compound; symmetry; case; functional; energy offset E_CBM − E(H⁺/H₂) at pH 7 (DD-RSH-CAM, vacuum scale) [eV]; E(O₂/H₂O) − E_VBM at pH 7 from DD-RSH-CAM [eV]; lesser of the H₂ and O₂ evolution margins in neutral water calculated with DD-RSH-CAM [eV]
monoclinic LiMgCd₄Zn₅InS₁₂; P2/m, no. 10; (001) surface, against: water; band alignment in DD-RSH-CAM (as a correction to r²SCAN+rVV10); -0.45; 2.59; -0.45